r²SCAN run on HfAs2O7 (C2/c) finished: magnitude of the As quadrupole coupling constant = 75.7 MHz, highest nuclear quadrupole resonance frequency of arsenic = 38.0 MHz
r²SCAN run on Ac₄TiO₄Se₄ (C2/m, #12) finished: calculated minimum vertical gap between the valence and conduction bands = 0.91 eV, calculated E_g^SOC = 0.80 eV
r2SCAN + spin-orbit coupling run on RbC₂N₃ (P2₁/c, #14) finished: SOC-induced valence-band spin splitting = 0.00 meV, spin-splitting parameter α of the valence band = 0.00 eV Å, CB spin splitting = 0.00 meV, conduction-band spin-splitting coefficient α = 0.00 eV Å
r2SCAN+U run on VWO₄ (I4₁md, #109) finished: band gap pressure coefficient = -18.6 meV/GPa, calculated bandgap volume deformation potential α_V = 4.31 eV, calculated derivative of the smallest direct gap with respect to ln V = 4.31 eV, d ln M/d ln V = 0.14, inverse volume compressibility = 232 GPa
r²SCAN run on Ag₆Te₂Se (C2/m, #12) finished: avg. Bader charge (Ag) = 0.23 e, avg. Bader charge (Te) = -0.35 e, avg. Bader charge (Se) = -0.66 e
r²SCAN run on half-Heusler MnNiSb finished: Fermi-level density of states = 0.29 per eV per atom
r²SCAN run on NiCu5Al6 (Cmmm) finished: unscreened Drude ħω_p = 5.88 eV, minimum unscreened plasma energy over polarizations = 5.76 eV, lowest-energy plasmon = 16.60 eV, localised surface plasmon Q factor (−ε_1/ε_2) for 633 nm light = 0.34, solar absorptance at zero transmittance = 31 %, daylight transmission at 10 nm thickness = 13 %
r²SCAN run on CrZn2Ga (P4/mmm) finished: magnetic moment per atom = 0.0 μB per atom